| compound | symmetry | functional | remark | result |
|---|---|---|---|---|
| Zr-capped nitride stack on GaN (cation planes 7 × Al then 3 × Ga, strain +0.5%, channel plane no. 4 containing In) | - | Our DFT code (PBE) | planes in order from the GaN | sheet density 19.4 10¹²/cm²; mean barrier height 1.49 eV; least buckling of a nitride plane 0.57 Å; depth of the electron gas 7.89 Å; subband splitting 0.956 eV |
| orthorhombic Ba₃Pd₂Ag₂ | #71 | r²SCAN | - | formation energy -0.42 eV per atom |
| S-doped Al₃₆Ga₁₀B₂N₄₈ under +1% strain | - | VASP (PBEsol, Makov-Payne) | - | (+/−) depth -0.124 eV; optical ionisation energy 0.685 eV |
| trigonal Na₃Dy₅Cl₁₈ | #143 | r2SCAN+rVV10 | 4f levels left out | calculated band gap 4.75 eV |